First-principles data

Formula & System & Method & Remark & Hf 4f7/2 core-level shift with respect to the substrate line [eV] & Hf 4f7/2 final-state shift vs. the substrate line [eV] \\
\hline
clean (001) face of HfO$_{2}$ in the monoclinic phase & surface Hf atom (bonded to 6 O, and to O of the adsorbate; 1.2 Å below the adsorbate-free surface's top heavy atom) beside intact adsorbed CoCp(CO)2, coverage 0.95 × 10¹⁴ cm⁻² & r2SCAN ΔSCF on r2SCAN+rVV10 geometries & its lab check passed, but had no case like this; the surface is metastable, as it has a lower form; a bond of the surface opens; less sure, as electrons probably drifted into a level that the hole pulls down; less sure for a transition metal in a compound & -0.12 & 0.07 \\